Computed values

crystal	space group	case	theory	remark	ΔE_sub [eV]
CrMnPd6	P4/mmm	Cu substituting for Mn, 1 in 4	r2SCAN	-	1.23
Sc5As4Se	C2/m	substitutional antimony on the arsenic site (Sb_{As}) (site 2 of 2), on 1 of 12 sublattice sites	r²SCAN+SOC	doubtful: it includes the strain energy of another functional's geometry	1.33
Na2MnP2O7	P-1	substitutional magnesium on the sodium site (Mg_{Na}) (5-fold site), on 1 of 8 sublattice sites	PBEsol	-	1.01
Hf3Zr4TiN8	R-3m	Cl substituting for N (next to 3 Hf and 3 Zr), 1 in 16	r2SCAN	doubtful	4.97
indium gallium aluminum phosphide In2GaAl3P6	P3m1	substitutional silicon on the indium site (Si_{In}) (site 1 of 2), on 1 of 6 sublattice sites	PBEsol	-	0.55
Ti10Ge3Si3	Amm2	Ga substituting for Si (site 2 of 2), 1 in 6	PBEsol	-	0.91
W4STe7	P3m1	substitutional arsenic on the tellurium site (As_{Te}) (site 1 of 7), on 1 of 28 sublattice sites	LDA	doubtful: it includes the strain energy of another functional's geometry	0.69
ScFe2SnO6	R3	Sb substituting for Sn, 1 in 4	r²SCAN+rVV10	doubtful: it includes the strain energy of another functional's geometry	1.39
CaCu3O4	Cmmm	Y substituting for Ca, 1 in 4	r2SCAN	-	-1.58
W2OF8	C2/m	substitutional tantalum on the tungsten site (Ta_{W}), on 1 of 6 sublattice sites	r²SCAN+rVV10	doubtful	-3.75
Mg-Pd-Ag compound MgPd2Ag	P4/mmm	substitutional lithium on the palladium site (Li_{Pd}), on 1 of 16 sublattice sites	BEEF-vdW	-	0.00
yttrium zirconium oxide Y2Zr2O7	C2/m	substitutional fluorine on the oxygen site (F_{O}) (4-fold site), on 1 of 21 sublattice sites	WC	doubtful: it includes the strain energy of another functional's geometry	1.87
LiNbO3-type ZnSnO3	-	substitutional iridium on the tin site (Ir_{Sn}), on 1 of 8 sublattice sites	r2SCAN	-	3.82
Al4PAs3	P-4m2	substitutional cadmium on the aluminum site (Cd_{Al}) (next to 4 As), on 1 of 16 sublattice sites	PBEsol	-	1.51
4H-Ge	P6_3/mmc	substitutional palladium atom (Pd_{Ge}) (site 2 of 2), on 1 of 32 sublattice sites	LDA	doubtful: it includes the strain energy of another functional's geometry	0.46
Cu2CdSnSSe3	Cm	substitutional chlorine on the selenium site (Cl_{Se}) (site 2 of 2), on 1 of 12 sublattice sites	PBEsol	-	0.07
WVS2Se2	P1	substitutional arsenic on the sulfur site (As_{S}) (site 4 of 4), on 1 of 8 sublattice sites	rVV10	-	1.98
beryllium cadmium zinc selenide Be3Cd2Zn2Se7	Cm	substitutional tellurium on the selenium site (Te_{Se}) (site 2 of 7), on 1 of 21 sublattice sites	HSE06	doubtful: it includes the strain energy of another functional's geometry	0.50
ZnSiO3 ilmenite	-	substitutional germanium on the silicon site (Ge_{Si}), on 1 of 8 sublattice sites	vdW-DF-C09	doubtful: it includes the strain energy of another functional's geometry	3.46
Ti-Pd-In-Ga compound Ti2Pd2InGa	P-6m2	substitutional magnesium on the titanium site (Mg_{Ti}), on 1 of 12 sublattice sites	PBEsol	doubtful	0.33
Lu2FeS4	Fd-3m	Br substituting for S, 1 in 16	r2SCAN	doubtful: the run may have ended in a false, metastable or unconverged electronic or spin state	0.52
La-Ru-Ga compound La5Ru3Ga2	I2_13	substitutional germanium on the gallium site (Ge_{Ga}), on 1 of 8 sublattice sites	r²SCAN+D3(BJ)-ATM	-	-0.36
indium aluminum antimonide In2Al5Sb7	I-4m2	substitutional cadmium on the aluminum site (Cd_{Al}) (site 3 of 3), on 1 of 10 sublattice sites	r2SCAN	-	0.81
Ca6S5	C2/m	N substituting for S (site 3 of 3), 1 in 15	PBEsol	-	2.58
BaCu2P2	Cmme	Te substituting for P (4-fold site), 1 in 12	PET-OMat-S (machine-learned potential)	-	0.24
cadmium mercury telluride CdHg2Te3	P3m1	substitutional gold on the mercury site (Au_{Hg}) (site 3 of 4), on 1 of 12 sublattice sites	SevenNet-l3i5 (machine-learned potential)	-	0.22
RbC2O2	P-1	substitutional nitrogen on the carbon site (N_{C}), on 1 of 12 sublattice sites	PBEsol	doubtful: the cell isn't fully relaxed	1.69
hcp Ag	P63/mmc	Hf substituting for Ag, 1 in 36	r2SCAN	doubtful	0.55
BaSe2S	P-421m	Rb substituting for Ba, 1 in 8	r2SCAN	-	3.02
Ni-Ag-Sn compound Ni2AgSn4	R-3m	substitutional platinum on the nickel site (Pt_{Ni}), on 1 of 8 sublattice sites	PBEsol	-	-0.59
lithium silver aluminum selenide LiAgAl2Se4	I-42m	substitutional cadmium on the silver site (Cd_{Ag}), on 1 of 5 sublattice sites	MACE-MPA-0 (machine-learned potential)	-	-0.24
Mg-Y-Ag compound Mg4Y5Ag	P4/mmm	substitutional lanthanum on the yttrium site (La_{Y}) (site 3 of 3), on 1 of 20 sublattice sites	PBEsol	-	0.12